First-principles data

Compound; Symmetry; Case; Method; Remark; DOS near EF (about ±0.2 eV) [states/eV per atom]
NbGe (niobium germanide); -; (001)-oriented film, ~10 Å thick; hybrid DFT (HSE06); -; 0.323
intermetallic WMoPt4; -; (110)-oriented film, thickness ≈ 8 Å, Fe substituted for the outermost Mo; hybrid DFT (HSE06); doubtful; 0.523
Bi3S4 (bismuth sulfide); R-3m; -; HSEsol; -; 0.293
Ba3LaO4 (barium lanthanum oxide); C2/m; (010) face, 5.7 Å thick; BEEF-vdW; -; 0.326
intermetallic Ru2Rh2NiAl5; -; (110)-oriented film, thickness ≈ 8 Å, Ir substituted for the outermost Ru; DFT (LDA); -; 0.471
GeSiCSn(010) slab; Pmm2; 5.6 Å thick; HSE12s; -; 0.326
Mg3Pt2PdGa3; P-62m; -; r2SCAN+D3(BJ)-ATM; -; 0.358
Cs2AuCdO (cesium gold cadmium oxide); P21/m; (010) face, 7.3 Å thick; r2SCAN+D3(BJ); -; 0.352
Sc5SbSe5(100) slab; C2/m; 17.3 Å thick; DFT (LDA); -; 0.481
Ni2AuInSb (nickel gold indium antimonide); P3m1; (11-20) face, 6.3 Å thick; DFT (LDA); -; 0.715
RuPtP (ruthenium platinum phosphide); F-43m; (110) face, 7.8 Å thick; hybrid DFT (HSE06); -; 0.366
intermetallic MnPt2Ni9; -; (0001)-oriented film, parent-cubic {111} orientation, thickness of about 12 Å, with replacement of the outermost nickel by palladium; DFT (r2SCAN); doubtful; 0.891
intermetallic MgScCu2; -; (10-10)-oriented film, with a thickness of about 11 Å, orientation given in the ordered crystal's own axes; HISS+SOC; -; 0.505
intermetallic ZrNb2Mo(110) slab; P4/mmm; 9.1 Å thick; DFT (r2SCAN); -; 0.907
ScZr4N4 (scandium zirconium nitride); I4/m; (001) face, 9.1 Å thick; r2SCAN+SOC; -; 0.456
intermetallic Mg2PdBi; P4/mmm; -; DFT (r2SCAN); -; 0.373
AgCu7; P4/mmm; (110) surface, 7.4 Å film; r2SCAN+D3(BJ); doubtful; 0.376
SrCuGe; I41md; (110) surface, 4.6 Å film; DFT (r2SCAN); -; 0.423
La8Al2Ge; C2/m; (001) surface, 13.4 Å film; r2SCAN+SOC; -; 0.945
Ba4Ag2N (barium silver nitride); P21/m; (010) face, 3.8 Å thick; DFT-PBEsol; doubtful: the cells may differ in a second way, such as a distortion that only some of them made, so their differences needn't come from the stated change; 1.139
Lu2SnCl2 (lutetium tin chloride); P-3m1; free-standing 2D crystal, 1-layer slab; LDA (VWN)+SOC; -; 0.253
intermetallic Sr4In2Ga; -; (10-11)-oriented film, with a thickness of about 14 Å, orientation given in the ordered crystal's own axes; DFT-PBEsol; -; 0.979
MgLaRhSi2 (magnesium lanthanum rhodium silicide); I-4m2; (100) face, 4.1 Å thick; DFT (r2SCAN); -; 0.628
intermetallic La2Ni2Ga(010) slab; C2/c; 11.0 Å thick; DFT (r2SCAN); -; 0.771